DFT results

[r²SCAN] Pt2Ag8Au (space group C2/m): average atomic basin volume of platinum from Bader analysis = 18.8 Å3, average atomic basin volume of silver from Bader analysis = 16.0 Å3, average atomic basin volume of gold from Bader analysis = 19.6 Å3
[r²SCAN] BaIrO5 (space group P-1, No. 2): B/G = 2.25, P-wave velocity VP = 3.79 km/s, shear sound velocity = 2.00 km/s, vm = 2.24 km/s, Debye temperature θD = 277 K, minimum lattice thermal conductivity = 0.75 W/mK
[r²SCAN+rVV10] CsVPS5 (space group P-1, No. 2): avg. Bader charge (Cs) = 0.83 e, avg. Bader charge (V) = 1.60 e, avg. Bader charge (P) = 1.69 e, avg. Bader charge (S) = -0.82 e
[HSE] NaCoPO4 (space group Pnma): largest unsigned sphere-projected magnetic moment among cobalt sites = 2.61 μB